* Sr2ZrO4 [Cmce], (010) surface: r²SCAN+rVV10 surface energy 0.96 J/m2
* thallium ejected from its site in the GaP lattice: VASP (LDA) displacement threshold 14.1 eV, least electron energy that displaces 757 keV, energy of the Frenkel pair 6.39 eV, pair's relaxation volume -2.33 Å³
* complex of one Sn impurity and an adjacent vacancy (CN = 4 vacant site) in polar-phase HfO2 with Δμ(O) = −2 eV: VASP (HSE06 single points, Freysoldt) optical depth of the first electron 4.56 eV
* ScSnSbO6 [P312]: r2SCAN formation energy -2.27 eV/atom
* PtTi2Te4 [C2/m]: r²SCAN+rVV10 theoretical band gap 0.00 eV
* Mo4CdB4 (molybdenum cadmium boride) [P-4m2], (0 0 1) face: r²SCAN+rVV10 surface energy 0.89 J/m2
* Rh6PbP4 (rhodium lead phosphide) [P-6m2]: PBE volume 14.6 Å³/atom
* CsTl3Cl4 (cesium thallium chloride) [I4mm], ion: Cl, by: vacancy, directions: 3: r²SCAN+rVV10 (on a learned potential's structures, which DFT didn't relax again where its forces were small, with any size correction from that potential's own relaxations) migration barrier for Cl by vacancies in all three directions 0.24 eV
* RuAsSe [P21/c]: r2SCAN formation energy -0.55 eV/atom
* lithium-doped ZnO with a dopant concentration of 10^15 cm⁻³, grown at 900 °C with anion share 0.9 and a hydrogen partial pressure of 10^−2 bar: our DFT code (r²SCAN) (remark: hydrogen from H2 or its compound with the anion, whichever gives it the lower chemical potential) Fermi level at 300 K 0.295 eV, acceptor level 0.234 eV, log10 of the solubility per cm³ 20.66, supersaturation -1.80 eV
* SrB4O7 [Pmn21]: DD-r²SCANH with spin-orbit coupling excess of the least direct gap over the band gap by DD-r2SCANH 0.36 eV
* Na2TeBr6 [R-3]: r²SCAN, averaged at 300 K mean hole mass 7.09 mₑ